Computed values

* Hf2Pd3Cu in P4mm: r2SCAN reflectance dip wavelength 650 nm, reflectivity at the dip wavelength 32 %
* Zr5Si3Bi in P63/mcm: r2SCAN reflectance dip wavelength 510 nm, reflectivity at the dip wavelength 46 %